At the DFT-r2SCAN level, ScZrFeNi (F-43m) shows a CIELAB lightness L* of 76, a colour parameter a* of -1, a CIELAB b* of 7 and a chroma (C*ab) of 7.
According to DFT-r2SCAN, Ti4SiB (P4/mcc) has an ε2^inter(0.5 eV) of 57, an ε2^inter(0.75 eV) of 39, an ε2^inter(1 eV) of 30, an ε2^inter(1.25 eV) of 24, an ε2^inter(1.5 eV) of 17 and an ε2^inter(2 eV) of 18.